First-principles data

formula	space group	system	experiment	theory	remark	result
Sc$_{5}$SiTe$_{5}$	P-1, No. 2	Se substituting for Te (site 3 of 3), 1 in 15	-	r2SCAN meta-GGA	-	cell parameter a 5.774 Å; unit-cell edge length b 7.088 Å; unit-cell edge length c 8.154 Å; mean dopant–neighbour distance over the 5 closest atoms 2.828 Å; ΔV/V (per-atom volumes) -1.187 %
Ti$_{4}$Pd$_{5}$Zn	P4/mmm, No. 123	Ni substituting for Pd (site 3 of 3), 1 in 20	-	r2SCAN meta-GGA	-	cell parameter a 2.834 Å; unit-cell edge length c 18.71 Å; mean dopant–neighbour distance over the 12 closest atoms 2.704 Å
Sr2HgO2Br2	C2/m	-	-	HSE06 hybrid DFT	-	cell parameter a 12.01 Å; unit-cell edge length b 4.051 Å; unit-cell edge length c 8.141 Å
In2PAs	R3	Sb substituting for As (site 1 of 2), 1 in 8	-	r2SCAN meta-GGA	-	cell parameter a 10.44 Å; unit-cell edge length c 12.76 Å; mean dopant–neighbour distance over the 4 closest atoms 2.825 Å; ΔV/V (per-atom volumes) 1.327 %
Ba$_{3}$PtAs$_{4}$	C2/m, No. 12	-	-	r2SCAN meta-GGA	-	cell parameter a 7.780 Å; unit-cell edge length b 16.20 Å; unit-cell edge length c 5.133 Å
TaW$_{4}$Ge$_{2}$Si$_{8}$	I4/mmm, No. 139	Al substituting for Si (site 2 of 4), 6.25% Al	-	r2SCAN meta-GGA	-	cell parameter a 3.240 Å; unit-cell edge length c 39.99 Å; mean dopant–neighbour distance over the 10 closest atoms 2.645 Å; ΔV/V (per-atom volumes) 0.510 %
Ge$_{2}$As$_{2}$Te$_{5}$	P-3m1, No. 164	Sb substituting for Ge, 12.5% Sb	-	r2SCAN+rVV10	-	cell parameter a 4.122 Å; unit-cell edge length c 16.93 Å; mean dopant–neighbour distance over the 6 closest atoms 3.025 Å; ΔV/V (per-atom volumes) 1.029 %
SnS$_{2}$	I4$_{1}$/amd, No. 141	Cl substituting for S, 1 in 16	-	DFT (PBEsol)	-	cell parameter a 7.346 Å; unit-cell edge length c 10.32 Å; mean dopant–neighbour distance over the 3 closest atoms 2.762 Å; ΔV/V (per-atom volumes) 0.340 %
Ti3C2As	P63/mmc	F substituting for C, 1 in 16	-	r2SCAN meta-GGA	-	cell parameter a 3.178 Å; unit-cell edge length c 16.81 Å; mean dopant–neighbour distance over the 6 closest atoms 2.308 Å; ΔV/V (per-atom volumes) 0.558 %
As$_{3}$Se$_{4}$	C2/m, No. 12	-	-	r2SCAN+D3(BJ)	doubtful: a reported test of magnetic order or of stability may not show what is said of it	cell parameter a 7.220 Å; unit-cell edge length b 3.675 Å; unit-cell edge length c 12.69 Å
Al$_{2}$BP$_{2}$As	P3m1, No. 156	Pb substituting for Al (site 4 of 4), 1 in 16	-	r2SCAN meta-GGA	-	cell parameter a 3.729 Å; unit-cell edge length c 18.59 Å; mean dopant–neighbour distance over the 4 closest atoms 2.592 Å; ΔV/V (per-atom volumes) 1.530 %
SnGe$_{2}$Te$_{3}$	Cm, No. 8	C substituting for Ge (site 4 of 4), 1 in 12	-	r2SCAN meta-GGA	-	cell parameter a 7.923 Å; unit-cell edge length b 4.244 Å; unit-cell edge length c 20.97 Å; mean dopant–neighbour distance over the 6 closest atoms 2.978 Å; ΔV/V (per-atom volumes) -1.537 %
Mo3VS4Se4	Imm2	W substituting for Mo (next to 4 S and 2 Se), 1 in 6	-	r2SCAN+rVV10	-	cell parameter a 3.241 Å; unit-cell edge length b 25.21 Å; unit-cell edge length c 5.612 Å; mean dopant–neighbour distance over the 6 closest atoms 2.439 Å; ΔV/V (per-atom volumes) 0.092 %
In$_{3}$GaAs$_{4}$	Amm2, No. 38	Al substituting for Ga, 1 in 4	-	r2SCAN meta-GGA	-	cell parameter a 4.239 Å; unit-cell edge length b 16.94 Å; unit-cell edge length c 12.02 Å; mean dopant–neighbour distance over the 4 closest atoms 2.495 Å; ΔV/V (per-atom volumes) -0.037 %
Ti$_{2}$CO	I4$_{1}$/amd, No. 141	Si substituting for C, 1 in 8	-	r2SCAN meta-GGA	-	cell parameter a 4.326 Å; unit-cell edge length c 8.893 Å; mean dopant–neighbour distance over the 6 closest atoms 2.320 Å; ΔV/V (per-atom volumes) 4.416 %
TlHF$_{2}$	C2/m, No. 12	-	-	DFT (PBEsol)	-	cell parameter a 7.330 Å; unit-cell edge length b 4.244 Å; unit-cell edge length c 5.485 Å; ρ 5.285 g/cc; nearest-neighbor distance averaged over all atoms 1.554 Å; average nearest-neighbor distance around Tl (CN = 6) 2.776 Å
SrCaI4	P2/m	Te substituting for I (next to 1 Ca and 2 Sr), 1 in 16	-	r2SCAN+D3(BJ)	-	cell parameter a 6.910 Å; unit-cell edge length b 4.632 Å; unit-cell edge length c 8.074 Å; mean dopant–neighbour distance over the 3 closest atoms 3.217 Å; ΔV/V (per-atom volumes) -0.151 %
Pt5Ag3	Cm	-	-	r2SCAN meta-GGA	-	cell parameter a 5.676 Å; unit-cell edge length b 16.07 Å; unit-cell edge length c 2.785 Å
L12 CoPt$_{3}$	-	Ti substituting for Co, 25% Ti	-	DFT (PBEsol)	-	cell parameter a 3.850 Å; mean dopant–neighbour distance over the 12 closest atoms 2.727 Å; ΔV/V (per-atom volumes) 1.506 %
CaMg3C4O12	R32	-	a = 9.503, c = 7.821 Å (huntite, powder diffraction)	HSE06 hybrid DFT	-	cell parameter a 9.501 Å; unit-cell edge length c 7.842 Å
In$_{7}$P$_{5}$Sb$_{2}$	P1, No. 1	-	-	r2SCAN meta-GGA	-	cell parameter a 4.307 Å; unit-cell edge length b 7.440 Å; unit-cell edge length c 12.92 Å
Pt$_{2}$AgGa	P4/mmm, No. 123	-	-	r2SCAN meta-GGA	-	cell parameter a 2.893 Å; unit-cell edge length c 7.356 Å
W$_{2}$S$_{3}$Se	Imm2, No. 44	-	-	r2SCAN+D3(BJ)	-	cell parameter a 3.199 Å; unit-cell edge length b 25.23 Å; unit-cell edge length c 5.537 Å
MnCr$_{2}$GeTe$_{6}$	R3, No. 146	Co substituting for Cr (site 1 of 2), 1 in 6	-	DFT (PBEsol)	-	cell parameter a 6.846 Å; unit-cell edge length c 18.11 Å; mean dopant–neighbour distance over the 6 closest atoms 2.598 Å; ΔV/V (per-atom volumes) -1.834 %
YInBi$_{2}$	-	(110) surface slab, about 9 Å thick	-	DFT (PBEsol)	-	cell parameter a 5.874 Å; unit-cell edge length b 6.476 Å; nearest-neighbor distance averaged over all atoms 3.177 Å; separation of the outermost nuclei along the surface normal 5.991 Å
HfZr5TiN7	Cm	C substituting for N (site 6 of 7), 1 in 21	-	r2SCAN meta-GGA	-	cell parameter a 5.564 Å; unit-cell edge length b 3.213 Å; unit-cell edge length c 18.41 Å; mean dopant–neighbour distance over the 6 closest atoms 2.260 Å; ΔV/V (per-atom volumes) 0.447 %
Zr$_{3}$AlS	Cmcm, No. 63	Pb substituting for Zr (15-fold site), 1 in 18	-	r2SCAN meta-GGA	-	cell parameter a 3.512 Å; unit-cell edge length b 12.25 Å; unit-cell edge length c 9.497 Å; mean dopant–neighbour distance over the 2 closest atoms 2.748 Å; ΔV/V (per-atom volumes) 1.308 %
La2AgCu4Ge3	P-4m2	-	-	r2SCAN meta-GGA	-	cell parameter a 4.310 Å; unit-cell edge length c 9.898 Å
RuNiCu$_{2}$Al$_{4}$	Amm2, No. 38	Cd substituting for Al (site 1 of 2), 1 in 16	-	r2SCAN meta-GGA	-	cell parameter a 3.036 Å; unit-cell edge length b 5.776 Å; unit-cell edge length c 11.75 Å; mean dopant–neighbour distance over the 14 closest atoms 2.784 Å; ΔV/V (per-atom volumes) 1.577 %
W$_{2}$Fe$_{3}$P	P6$_{3}$/mmc, No. 194	S substituting for P, 1 in 6	-	DFT (PBEsol)	-	cell parameter a 4.727 Å; unit-cell edge length c 7.223 Å; mean dopant–neighbour distance over the 6 closest atoms 2.236 Å; ΔV/V (per-atom volumes) -0.222 %
Ga$_{2}$Te$_{5}$	I4/m, No. 87	Be substituting for Te (4-fold site), 1 in 20	-	r2SCAN meta-GGA	-	cell parameter a 8.096 Å; unit-cell edge length c 6.902 Å; mean dopant–neighbour distance over the 4 closest atoms 2.681 Å; ΔV/V (per-atom volumes) -1.351 %
HfTiAuN	Cmcm	-	-	r2SCAN meta-GGA	-	cell parameter a 3.119 Å; unit-cell edge length b 17.02 Å; unit-cell edge length c 4.319 Å; ρ 12.67 g/cc; nearest-neighbor distance averaged over all atoms 2.279 Å; minimum interatomic distance 2.095 Å